Computed values

We ran HISS on the (110) surface plane of Y2ScZn in #99 (thickness t = 7.3 Å) (remark: doubtful: it includes the strain energy of another functional's geometry) and found that its surface energy is 1.10 J/m².
We ran r²SCAN+SOC on the (11-20) surface of Ru3PtAl4 in R-3m (8.4 Å film) (remark: doubtful: it includes the strain energy of another functional's geometry) and found that its surface energy is 2.42 J/m².
We ran HSE12 on the (110) surface plane of ordered AlP0.5Sb0.5 in #122 (thickness t = 10.3 Å) (remark: doubtful: it includes the strain energy of another functional's geometry) and found that its surface energy is 0.79 J/m².
When the (110) surface plane of La4Ag3Cu in #123 (thickness t = 7.8 Å) is calculated with HSE03 (remark: doubtful: it includes the strain energy of another functional's geometry), the surface energy is 0.79 J/m².
We ran MEAM (force field) on the (101) surface plane of Ti3Pd4 in #139 (thickness t = 9.6 Å) and found that its surface energy is 2.57 J/m².
We ran r²SCAN+SOC on the (110) surface of Ta5W4Cu in P4/mmm (9.1 Å film) and found that its surface energy is 2.92 J/m².
When the (010) surface of Ge2STe in P21/m (10.0 Å film) is calculated with rSCAN (remark: doubtful: it includes the strain energy of another functional's geometry), the surface energy is 0.23 J/m².
When the (10-10) surface plane of Y3PBi2 in #164 (thickness t = 14.6 Å) is calculated with HSE06 (remark: doubtful: it includes the strain energy of another functional's geometry), the surface energy is 1.30 J/m².
We ran r²SCAN on the (001) surface plane of Pd4Ag5 in #139 (thickness t = 7.9 Å) and found that its surface energy is 1.36 J/m².
When the (110) surface plane of Rh5Pt3 in #123 (thickness t = 9.6 Å) is calculated with HSE06 (remark: doubtful: it includes the strain energy of another functional's geometry), the surface energy is 2.44 J/m².
When the (010) surface of AgCu5 in Cmmm (10.9 Å film) is calculated with GGA-PBEsol, the surface energy is 1.87 J/m².
When the (11-20) surface plane of HfTa2NbN4 in #156 (thickness t = 6.0 Å) is calculated with r²SCAN, the surface energy is 2.62 J/m².
When the (11-20) surface of ZrInSeS in R3m (5.4 Å film) is calculated with SCAN+rVV10 (remark: doubtful: it includes the strain energy of another functional's geometry), the surface energy is 0.65 J/m².
We ran EAM (force field) on the (110) surface plane of Fe4CoPd2Ni in #99 (thickness t = 7.5 Å) and found that its surface energy is 1.70 J/m².
We ran HSE06 on the (100) surface plane of ordered InP0.4As0.6 in #119 (thickness t = 8.5 Å) and found that its surface energy is 0.58 J/m².
When the (110) surface plane of Rh2AgSi in #123 (thickness t = 4.0 Å) is calculated with MACE-MPA-0 (machine-learned potential), the surface energy is 1.55 J/m².
We ran LDA on the (100) surface plane of AgHg2AlS4 in #121 (thickness t = 14.4 Å) (remark: doubtful: it includes the strain energy of another functional's geometry) and found that its surface energy is 0.54 J/m².
We ran HSE06 on the (110) surface of HfZr2Ag in P4/mmm (11.1 Å film) (remark: doubtful: it includes the strain energy of another functional's geometry) and found that its surface energy is 1.73 J/m².
When the (100) surface plane of Y5SiSe5 in #12 (thickness t = 18.2 Å) is calculated with GGA-PBEsol, the surface energy is 1.29 J/m².
When the (100) surface plane of ordered CdS0.8Te0.2 in #119 (thickness t = 6.3 Å) is calculated with HSE06, the surface energy is 0.37 J/m².
When the (11-20) surface plane of Pb4CdS3Se2 in #160 (thickness t = 4.2 Å) is calculated with GGA-PBEsol, the surface energy is 0.24 J/m².
When the (010) surface plane of CaBiS2Br in #12 (thickness t = 8.0 Å) is calculated with r²SCAN+D3(BJ)+SOC (remark: doubtful: it includes the strain energy of another functional's geometry), the surface energy is 0.55 J/m².
When the (100) surface plane of ZrAuCu in #107 (thickness t = 8.5 Å) is calculated with HSE06 (remark: doubtful: it includes the strain energy of another functional's geometry), the surface energy is 1.89 J/m².
We ran r²SCAN on the (11-20) surface plane of ZrPtGe in #186 (thickness t = 6.4 Å) and found that its surface energy is 2.04 J/m².